Calculated properties

When Sr₃La₅Mn₄Ta₄O₂₄ (space group P1, triclinic) is calculated with r2SCAN, the calculated band gap is 0.25 eV.